r2SCAN meta-GGA predicts that a (010)-oriented Cs₂PbSbH surface [P2₁/m] (d_slab = 7.0 Å) has an ionisation energy of 3.1 eV.

r2SCAN meta-GGA predicts that InScN₂ [Pmc2₁] has a theoretical largest gap near E_F of 2.101 eV and a theoretical HOMO-LUMO gap of 2.101 eV.

HSE06 hybrid DFT gives Sn substituting for Al in Ga3AlPAs3 [Pc] (1 in 4) a ΔE_sub of 1.5 eV.

r2SCAN+SOC predicts that Au substituting for Ag in AgTaS3 [Cmcm] (1 in 6) (remark: doubtful: it includes the strain energy of another functional's geometry) has a ΔE_sub of 0.4 eV.

DFT-LDA predicts that an isolated sheet of RhPoBr has a CBM depth below vacuum of 4.3 eV.

GGA-PBEsol predicts that Mg₄La₂PtPd [Amm2] (remark: without LO-TO splitting) has a highest-frequency Γ mode without LO–TO splitting of 251 cm⁻¹.

HISS predicts that CdI2-type SiS2 [P-3m1] has a theoretical band gap E_g of 2.7 eV.

AM05 predicts that Ti₃GaC [Cmmm] has a D(E) averaged from about 0.4 eV below to about 0.4 eV above E_F of 0.684 states/eV per atom.

GGA-PBEsol gives the (10-10) surface of MgCd2Zn3S6 [P31m] (17.6 Å film) an ionisation energy of 6.1 eV.

HSE06 hybrid DFT gives Be₂SnGeP₄ [I4̄] (remark: doubtful: it includes the strain energy of another functional's geometry) a ΔH_f of -0.3 eV/atom.

r2SCAN meta-GGA gives a (100)-oriented WVO₄ surface [Pmn2₁] (d_slab = 5.6 Å) a CBM depth below vacuum of 4.0 eV.

B1WC predicts that a neutral S interstitial in W3MoS6Se2 [P-6m2] (36-atom cell) has a theoretical largest gap near E_F of 0.778 eV and a theoretical HOMO-LUMO gap of 0.778 eV.

r2SCAN+D3(BJ)-ATM predicts that a neutral Sb antisite on the Ga site (SbGa) (next to 2 As and 2 Sb) in In₂Ga₂As₃Sb [Pmm2] (supercell of 32 atoms) has a total magnetic moment per cell of 0.000 μ_B and a largest local spin magnetic moment μ_spin of 0.000 μ_B.

HISS predicts that a (101̄0)-oriented Ti₅Ni₇ surface [P3̄m1] (d_slab = 4.1 Å) has a vacuum work function of 4.1 eV.

r2SCAN meta-GGA predicts that a neutral vacant Te site (VTe) (site 2 of 3) in CdZn₃STe₃ [Pm] (supercell of 32 atoms) has a theoretical largest gap near E_F of 1.577 eV and a theoretical HOMO-LUMO gap of 1.577 eV.

vdW-DF-cx predicts that Ti₂CoNi₂Si₁₀ [R3̄m] has a D(E) averaged from about 0.4 eV below to about 0.4 eV above E_F of 0.310 states/eV per atom.